- NaNpBr4 in Imma: r2SCAN+rVV10 formation energy from the elements -1.8 eV atom⁻¹
- AgCuHg2F8 in P-1, No. 2: r²SCAN formation energy from the elements -1.6 eV atom⁻¹
- La2Pd3PtGa2 in P3m1, No. 156: r²SCAN formation energy from the elements -0.9 eV atom⁻¹
- ordered Sr0.75Ca0.25CuO2 in Pmmm, No. 47: r²SCAN formation energy from the elements -1.9 eV atom⁻¹
- Sr2ScPt3Ge4 in P-4m2: r²SCAN formation energy from the elements -0.9 eV atom⁻¹
- YPd2Au8 in C2/m, No. 12: r²SCAN formation energy from the elements -0.3 eV atom⁻¹
- hexagonal Lu2Fe17: r²SCAN formation energy from the elements 0.0 eV atom⁻¹
- Y2Co5Ga2 in R-3m, No. 166: r²SCAN formation energy from the elements -0.3 eV atom⁻¹
- SrPd6Ge4 in P-6m2, No. 187: r²SCAN formation energy from the elements -0.6 eV atom⁻¹
- BaNi3Zn2 in P6/mmm, No. 191: r²SCAN formation energy from the elements -0.1 eV atom⁻¹
- Cs2AuHI6 in I4/mmm, No. 139: r2SCAN+rVV10 formation energy from the elements -0.8 eV atom⁻¹
- (C4H6O6)(C4H4N2) in P1, No. 1: r2SCAN+rVV10 formation energy from the elements -0.5 eV atom⁻¹
- Ca2In5Bi in Pbam, No. 55: r²SCAN formation energy from the elements -0.4 eV atom⁻¹
- Cs3PbCd2F9 in P-3m1, No. 164: r²SCAN formation energy from the elements -2.7 eV atom⁻¹
- Ba2PtNpO6 in C2/m: r²SCAN formation energy from the elements -2.7 eV atom⁻¹
- PbMoCl6 in C2/c, No. 15: r2SCAN+U+rVV10 formation energy from the elements -1.2 eV atom⁻¹